| compound | case | functional | remark | log10 of the pre-exponential factor for product desorption in s⁻¹ at 250 °C | common logarithm of k$_{des}$ in s⁻¹ for the volatile product at 250 °C |
|---|---|---|---|---|---|
| amorphous SiO$_2$ with 4.1 OH/nm² | reaction O-H* + Ru(EtCp)2 → O-Ru(EtCp)* + EtCpH (Ru(EtCp)2 = bis(ethylcyclopentadienyl)ruthenium) at a full inhibitor layer of butanoic acid (bound by nPrCOOH + OH* → C4H7O2* + H2O; 3.4 per nm²), less one molecule per cell,, supercell area 1.45 nm², p$_{gas}$ = 10 Pa | transition-state theory on r2SCAN+rVV10 | not checked against measurements; one patch of a glass that a learned potential made; the separated products may be too high; the slab has a lower form; with estimated vibrations | 20.5 | 10.0 |